Calculated properties

## portlandite (CaH2O2), neutral vacancy on the Ca sublattice (V_Ca), 45-atom supercell
PBEsol results
total spin magnetic moment of the cell: 2 μ_B
highest spin magnetic moment among all atomic sites: 0.081 μ_B

## BaCuSn(0 1 0) (C2/m, #12), 4.4 Å thick film
HSE06 results
workfunction: 2.42 eV

## Ag4CuIn (Cm, #8), neutral vacancy on the In sublattice (V_In) (13-fold site), 36-atom supercell, referenced to the pure elements
PBEsol results
formation energy: 1.03 eV

## ZrNb4VIr2 (P-4m2)
r²SCAN results
E_f: -0.47 eV per atom

## CuInTe2 (R3m, #160), neutral vacancy on the In sublattice (V_In), 28-atom supercell, referenced to the pure elements
SevenNet-l3i5 (machine-learned potential) results
formation energy: 1.32 eV

## Sr3FeN3 (P6_3/m, #176), neutral Li in an interstitial position (Li_i), 28-atom supercell, referenced to the pure elements
SOGGA results
remark: doubtful: it includes the strain energy of another functional's geometry
formation energy: 1.37 eV

## VSnS2Se2 (Cm), Sb substituting for Se (next to 1 Sn and 2 V), 1 in 12
SevenNet-0 (machine-learned potential) results
remark: doubtful: it includes the strain energy of another functional's geometry
substitution energy: 0.76 eV

## NbRhAl2 (Cmmm)
MS-PBEl results
average volume per atom: 15.0 A^3/atom

## AgHS(1 1 0) (Ama2, #40), 4.3 Å thick film
PBEsol results
E_surf: 0.16 J/m^2

## bcc Sr, neutral H in an interstitial position (H_i), 32-atom supercell
r²SCAN results
greatest distance moved by any host atom: 0.220 Å

## Co4Zn (I4/m, #87)
OFR2 results
DOS within ~0.2 eV of EF: 0.998 states/eV per atom
spin polarization ratio near the Fermi energy: -67.29 %
highest spin magnetic moment among all atomic sites: 1.643 μ_B

## AcZnPO (R-3m, #166), neutral O self-interstitial (O_i), 32-atom supercell
LDA results
calculated max. energy gap near EF: 0.720 eV
calculated E_LUMO − E_HOMO: 0.720 eV

## NiTaO4 (I41md), (110) surface, 9.3 Å film
HSE06 results
net spin moment: 0.17 Bohr magnetons per atom

## V3W2Al (P4/mmm, #123), neutral W on the Al site (W_Al), 24-atom supercell, referenced to the pure elements
PET-MAD-S 1.6 (machine-learned potential) results
formation energy: 0.15 eV

## Sc2AgGa (Fm-3m, #225), neutral Sc on the Ga site (Sc_Ga), 32-atom supercell
r²SCAN results
DOS within ~0.4 eV of EF: 0.924 states/eV per atom

## Ba5Ga2Al3Sn (P-6m2, #187), Cd substitutional on Ga (Cd_Ga), x_Cd = 12.5%
HSE06 results
remark: doubtful
DOS within ~0.4 eV of EF: 0.266 states/eV per atom

## ZrNbV4 (F-43m, #216), Mo substitutional on vanadium (Mo_V), 1 out of 16
PBEsol results
DOS within ~0.4 eV of EF: 1.417 states/eV per atom

## ScBi2SeS3Cl (Cm, #8)
HSE06 results
remark: doubtful: it includes the strain energy of another functional's geometry
E_mix (ref. ScBi2S4Cl and ScBi2Se4Cl, both C2/m): -2.746 meV/atom

## In7Te10 (R32, #155), Mg substitutional on In (Mg_In) (site 1 of 3), 1 out of 14
r²SCAN results
substitution energy: 0.08 eV

## monoclinic Cu2SiS3, Sb substitutional on Si (Sb_Si), 1 out of 6
SevenNet-0 (machine-learned potential) results
substitution energy: 1.28 eV

## 6R-TaS2 (R3m), N substituting for S (site 1 of 4), 1 in 16
rVV10 results
remark: doubtful: the cells may differ in a second way, such as a distortion that only some of them made, so their differences needn't come from the stated change
substitution energy: 0.49 eV

## ZrIr2In (I4/mmm, #139)
AM05 results
DOS within ~0.4 eV of EF: 0.261 states/eV per atom

## RaCoTeO6 (P312, #149), neutral Cu in an interstitial position (Cu_i), 27-atom supercell
PBEsol results
DOS within ~0.4 eV of EF: 0.413 states/eV per atom
spin polarization ratio near the Fermi energy: -62.48 %
total spin magnetic moment of the cell: 2 μ_B
highest spin magnetic moment among all atomic sites: 0.512 μ_B

## TaNbMo2P4 (P3m1, #156)
PBEsol results
DOS within ~0.4 eV of EF: 0.392 states/eV per atom

## VMo2CrN4 (P-6m2, #187), W substitutional on Mo (W_Mo), 1 out of 8
HSE03 results
DOS within ~0.4 eV of EF: 0.384 states/eV per atom

## AgCd2GaO4 (I-42m, #121)
HSE06 results
remark: doubtful
calculated band-gap energy: 1.09 eV

## Y6CoCu5 (Immm), (001) surface, 14.4 Å film
PBEsol results
E_surf: 1.14 J/m^2

## MgI2 (P3m1, #156), atomically thin sheet, 4 monolayers
GAM results
electron band mass: 0.41 m_0

## ordered SnS1.6Se0.4 (P-3m1, #164), neutral Se on the S site (Se_S) (site 1 of 4), 45-atom supercell
r²SCAN+D3(BJ) results
mean outward displacement of first-shell atoms from the defect site: 0.036 Å
greatest distance moved by any host atom: 0.041 Å

## Ca2Pt6Si3 (P31m, #157), neutral vacancy on the Ca sublattice (V_Ca), 33-atom supercell
r²SCAN+SOC results
DOS within ~0.4 eV of EF: 0.388 states/eV per atom

## YSc2InN4 (Cmmm), neutral O interstitial, 32-atom cell
r²SCAN results
greatest distance moved by any host atom: 0.355 Å

## YScSb2 (Pmmn)
PBEsol results
average volume per atom: 26.5 A^3/atom